Calculated properties

hydroxylated (0001) slab of wurtzite ZnO (bridging OH: 5.6 nm⁻²), surface Zn atom (bonded to 4 O, and to O of the adsorbate; 1.1 Å below the adsorbate-free surface's top heavy atom; one of 2 alike) beside the adsorbed product of the step OH* + EtOH → OEt* + H2O, adsorbed at an areal density of 0.92/nm²; r²SCAN+rVV10 (remark: the slab has an unscreened polarization field; the product may have lower forms); length of the shortest zinc–oxygen bond: 1.98 Å; longest Zn–O bond: 2.21 Å; bond length between surface Zn and adsorbate O: 2.21 Å